Calculated properties

SevenNet-0 (machine-learned potential) gives Ga<sub>2</sub>Y<sub>6</sub>CN (P4/mmm) an atomic volume of 22 Å³/atom.